Simulation summary

Compound & Space group & System & Method & Remark & m$_{loc}$(Co defect), sign relative to the total moment of the cell [μ_B] \\
\hline
Mo$_{3}$Al & Pm$\bar{3}$n & Co incorporated on the Mo sublattice (CoMo) & PBEsol & it's magnetic in only some functionals & 0.00 \\
cobalt monosilicide & P2$_{1}$3 & Co-on-Si antisite (CoSi) & RPBE & - & 1.71 \\
Ni$_{2}$Al$_{3}$ & P$\bar{3}$m1 & Co incorporated on the Al sublattice (CoAl), the 1a Al site & PBEsol & - & 1.63 \\
ruthenium monosilicide & Pm$\bar{3}$m & Co incorporated on the Ru sublattice (CoRu) & PBEsol & it's magnetic in only some functionals & 0.00 \\
zirconium trialuminide & I4/mmm & Co incorporated on the Zr sublattice (CoZr), D023 structure & RPBE & it's magnetic in only some functionals & 0.00 \\
TaSi2 & P6222 & Co on Si's site & PBEsol & it's magnetic in only some functionals & 0.00 \\
zirconium disilicide & Cmcm & Co incorporated on the Si sublattice (CoSi), the 4c Si site whose nearest neighbor is Si at 2.39 Å & RPBE & it's magnetic in only some functionals & 0.62 \\